Computed values

formula; space group; case; theory; volume [Å^3/atom]
ZrSnO4; Cmmm, #65; -1% biaxial strain in the (010) plane; MACE-MPA-0 (machine-learned potential); 12.8
Ga2InAsSb2; P3m1, #156; -; PET-OMat-S (machine-learned potential); 30.1